Calculated properties

With r²SCAN+rVV10 with HSE06 band edges, we obtain for monoclinic NbAs2 (10-1) on monoclinic Y2SiO5 (20-1) (remark: this method failed a lab check: a barrier's change between two metals on one substrate) a Schottky barrier Φ_n of 3.43 eV and a Schottky barrier Φ_p of 3.13 eV.
Calculations on tetragonal TiSb2 (110) on zinc-blende BeTe (110) with r²SCAN+rVV10 with HSE06 band edges (remark: this method failed a lab check: a barrier's change between two metals on one substrate) yield a Schottky barrier Φ_n of 1.38 eV and a Schottky barrier Φ_p of 1.01 eV.
Calculations on Re (0001)/ML WSi2N4 with r²SCAN+rVV10 with HSE06 band edges (remark: this method failed a lab check: a barrier's change between two contacts, against spectra) yield a Schottky barrier Φ_n of 0.898 eV and a Schottky barrier Φ_p of 1.80 eV.
Calculations on 1T'-MoTe2 (001) on cubic CdSe (110), coincidence cell 2 with r²SCAN+rVV10 with HSE06 band edges (remark: this method failed a lab check: a barrier's change between two metals on one substrate) yield a Schottky barrier Φ_n of 0.200 eV and a Schottky barrier Φ_p of 1.19 eV.
With r²SCAN+rVV10 with HSE06 band edges, we obtain for β-Mo2N (001) on cubic Sc2O3 (100) (remark: this method failed a lab check: a barrier's change between two metals on one substrate) a Schottky barrier Φ_n of 1.63 eV and a Schottky barrier Φ_p of 4.06 eV.
Experiment gives Pt on ZnS a Schottky barrier for electrons of 1.84 eV (300 K, n-type). Calculations on fcc Pt (111) on hexagonal ZnS (0001)A [4H polytype] with r²SCAN+rVV10 with HSE06 band edges (remark: this method failed a lab check: a barrier's change between two metals on one substrate) yield a Schottky barrier Φ_n of 2.30 eV and a Schottky barrier Φ_p of 1.14 eV.
With r²SCAN+rVV10 with HSE06 band edges, we obtain for a film of Fe (110) on ZnGa2O4 (001) a Schottky barrier Φ_n of 0.856 eV.
Calculations on rhombohedral Ni3C (10-14) on cubic Si (110) with r²SCAN+rVV10 with HSE06 band edges (remark: this method failed a lab check: a barrier's change between two metals on one substrate) yield a Schottky barrier Φ_n of 0.641 eV and a Schottky barrier Φ_p of 0.475 eV.
Calculations on P63/mmc Ti2GaN(0001) on 4H SiC(0001)A, fit 2 with r²SCAN+rVV10 with HSE06 band edges (remark: this method failed a lab check: a barrier's change between two metals on one substrate) yield a Schottky barrier Φ_n of 1.47 eV and a Schottky barrier Φ_p of 1.67 eV.
Calculations on bcc V (100) on cubic CaS (100) with r²SCAN+rVV10 with HSE06 band edges (remark: this method failed a lab check: a barrier's change between two metals on one substrate) yield a Schottky barrier Φ_n of 0.272 eV and a Schottky barrier Φ_p of 3.12 eV.
Calculations on body-centered tetragonal In (001) on tetragonal ZnF2 (100) with r²SCAN+rVV10 with HSE06 band edges (remark: this method failed a lab check: a barrier's change between two metals on one substrate) yield a Schottky barrier Φ_n of 0.730 eV and a Schottky barrier Φ_p of 5.42 eV.
With r²SCAN with HSE06 band edges, we obtain for Ga2AsSb (110) contacted by Os (remark: this method failed a lab check: a barrier's change between two contacts on one III–V crystal; this method failed a lab check: a barrier's change between two nitrides or other such compounds on Si or Ge) a Schottky barrier Φ_n of 0.150 eV and a Schottky barrier Φ_p of 0.262 eV.
With r²SCAN+rVV10 with HSE06 band edges, we obtain for fcc Al (111) on hexagonal CuI (11-20) (remark: this method failed a lab check: a barrier's change between two metals on one substrate) a Schottky barrier Φ_n of 1.58 eV and a Schottky barrier Φ_p of 1.01 eV.
Calculations on hexagonal Pt2Ge (10-10) on cubic ZnS (110) with r²SCAN+rVV10 with HSE06 band edges (remark: this method failed a lab check: a barrier's change between two metals on one substrate) yield a Schottky barrier Φ_n of 1.81 eV and a Schottky barrier Φ_p of 1.60 eV.
Calculations on cubic RuAl (110) on cubic ZnGa2O4 (110) with r²SCAN+rVV10 with HSE06 band edges (remark: this method failed a lab check: a barrier's change between two metals on one substrate) yield a Schottky barrier Φ_n of 0.728 eV and a Schottky barrier Φ_p of 3.69 eV.
Calculations on BeTe (001) contacted by TiAl with r²SCAN with HSE06 band edges (remark: this method failed a lab check: a barrier's change between two contacts on one III–V crystal; this method failed a lab check: a barrier's change between two nitrides or other such compounds on Si or Ge) yield a Schottky barrier Φ_n of 1.55 eV and a Schottky barrier Φ_p of 0.856 eV.
Calculations on Pm-3m FeCo(110) on Pm-3m BaSnO3(100), fit 2 with r²SCAN+rVV10 with HSE06 band edges (remark: this method failed a lab check: a barrier's change between two metals on one substrate) yield a Schottky barrier Φ_n of -0.483 eV and a Schottky barrier Φ_p of 3.07 eV.
Calculations on hexagonal ZrB2 (10-11) on monoclinic ZrO2 (11-1) with r²SCAN+rVV10 with HSE06 band edges (remark: this method failed a lab check: a barrier's change between two metals on one substrate) yield a Schottky barrier Φ_n of 1.66 eV and a Schottky barrier Φ_p of 3.55 eV.
Calculations on Fm-3m LuS(100) on F-43m ZnS(100) with r²SCAN+rVV10 with HSE06 band edges (remark: this method failed a lab check: a barrier's change between two metals on one substrate) yield a Schottky barrier Φ_n of 0.194 eV and a Schottky barrier Φ_p of 3.21 eV.
With r²SCAN with HSE06 band edges, we obtain for InAs (100) contacted by Nb (remark: this method failed a lab check: a barrier's change between two contacts on one III–V crystal; this method failed a lab check: a barrier's change between two nitrides or other such compounds on Si or Ge) a Schottky barrier Φ_n of -0.445 eV and a Schottky barrier Φ_p of 0.694 eV.
With r²SCAN+rVV10 with HSE06 band edges, we obtain for P6/mmm NbAu2(11-20) on F-43m CuI(100), fit 2 (remark: this method failed a lab check: a barrier's change between two metals on one substrate) a Schottky barrier Φ_n of 1.87 eV and a Schottky barrier Φ_p of 0.684 eV.
Calculations on Fm-3m ScAs(100) on P63mc ZnO(11-20) with r²SCAN+rVV10 with HSE06 band edges (remark: this method failed a lab check: a barrier's change between two metals on one substrate) yield a Schottky barrier Φ_n of -0.0774 eV and a Schottky barrier Φ_p of 2.60 eV.
With r²SCAN+rVV10 with HSE06 band edges, we obtain for hexagonal Ru (10-10) on monoclinic SrBi2O4 (100) (remark: this method failed a lab check: a barrier's change between two metals on one substrate) a Schottky barrier Φ_n of 0.983 eV and a Schottky barrier Φ_p of 2.55 eV.
With r²SCAN+rVV10 with HSE06 band edges, we obtain for hexagonal Ti2GaC (0001) on cubic SrO (100) (remark: this method failed a lab check: a barrier's change between two metals on one substrate) a Schottky barrier Φ_n of 1.27 eV and a Schottky barrier Φ_p of 3.50 eV.